Calculated properties

Task: estimate the DFT (r2SCAN) result for a 2D sheet of MoTe<sub>2</sub>.
Answer: electron affinity (EA) 3.83 eV

Task: estimate the DFT-PBEsol result for Hg<sub>2</sub>CdZnMg<sub>2</sub>Te<sub>6</sub> (No. 31) (2/2 superlattice).
Answer: m<sub>h</sub>* (harmonic average over directions) 0.167 m₀

Q: What does DFT (LDA) give for a 2D sheet of WS<sub>2</sub> (bilayer, 0° twist, S atop S)?
A: The VBM depth below vacuum is 5.81 eV.

Q: What does HSE06@PBE give for ZnMgHg<sub>2</sub>S<sub>4</sub> (No. 156) (1/1 superlattice)?
A: The theoretical band gap is 1.59 eV.